Simulation summary

When YSbI6 (space group C2) is calculated with r²SCAN+rVV10 shifted to the HSE06 gap, the refractive index at 589 nm (perpendicular to the ab plane) is 2.57, the refractive index at 589 nm (along b) is 2.67 and the refractive index at 589 nm (along a) is 2.67.
When KYZnTe$_{3}$ (space group Cmcm) is calculated with r²SCAN+rVV10, the electron mass (along a) is 0.24 m_e, the electron mass (along c) is 1.2 m_e and the electron mass (along b) is 1.5 m_e.
We ran r2SCAN on HfRuGa (space group P$\bar{6}$2m) and found that its interband ε2 (0.5 eV) is 10, its interband ε2 (0.75 eV) is 8.1, its interband ε2 (1 eV) is 19, its interband ε2 (1.25 eV) is 32, its interband ε2 (1.5 eV) is 25 and its interband ε2 (2 eV) is 24.
We ran r²SCAN+rVV10 on K$_{2}$Sc$_{2}$TeS$_{6}$ (space group C2/m) and found that its bulk over shear modulus is 1.60, its longitudinal sound speed is 5.13 km/s, its transverse sound speed is 2.99 km/s, its mean sound speed is 3.32 km/s, its Debye temperature is 337 K and its minimum lattice thermal conductivity is 0.72 W/(m K).
When CuNi$_{2}$IrO$_{6}$ (space group R3) is calculated with r²SCAN+U, the site moments (Cu) is 0.82 μB and the site moments (Ir) is 0.86 μB.
When Mg$_{2}$Rh$_{3}$Ge (space group P$\bar{3}$m1) is calculated with r2SCAN, the mean interband ε2 from 800 to 2500 nm is 26.
We ran r²SCAN+U on K$_{2}$MnVF$_{6}$ (space group Fm$\bar{3}$m) and found that its mean Bader charge (K) is 0.90 e, its mean Bader charge (Mn) is 1.64 e, its mean Bader charge (V) is 1.61 e and its mean Bader charge (F) is -0.84 e.
When AlTi4S8 (space group R-3m) is calculated with r2SCAN, the states at the Fermi level is 0.31 per eV per atom.
When BaCuBS$_{3}$ (space group C2/m) is calculated with r2SCAN, the bulk modulus is 34 GPa.
We ran r2SCAN on Sc$_{3}$Ru$_{3}$GaGe$_{2}$ (space group P$\bar{6}$2m) and found that its unscreened plasma energy of free electrons is 2.82 eV, its least unscreened plasma energy over polarisations is 1.30 eV, its lowest plasmon is 18.97 eV, its sunlight absorbed by an opaque piece is 47 %, its daylight through a 10 nm film is 24 % and its width of hyperbolic range is 0.15 eV.
We ran HSE06 on RuPS (space group P21/c) and found that its calculated band gap is 1.2 eV.
When Ti$_{3}$Pt$_{4}$Bi$_{4}$ (space group I$\bar{4}$2m) is calculated with HSE06, the calculated least direct gap is 1.41 eV, the calculated band gap with spin-orbit coupling is 0.65 eV and the calculated least direct gap with spin-orbit coupling is 1.30 eV.